{"formula": "zinc-blende GaAs", "sg": "F-43m", "case": "N_i center, net charge -1 e", "xc": "DFT (PBEsol)", "remark": "from a small supercell, whose images affect the defect strongly; rough, as it relaxed to another structure than r2SCAN's; that move may be an artifact of one k-point; rough, as its distortion may be an artifact of one k-point", "distance from N to As (the nearest As) [Å]": 1.86, "stretching force constant between N and As (the nearest As) [eV/Å²]": 16.2, "distance from N to Ga (the nearest Ga) [Å]": 1.89, "stretching force constant between N and Ga (the nearest Ga) [eV/Å²]": 13.3, "distance from N to Ga (the 2nd nearest Ga) [Å]": 1.92, "stretching force constant between N and Ga (the 2nd nearest Ga) [eV/Å²]": 12.6}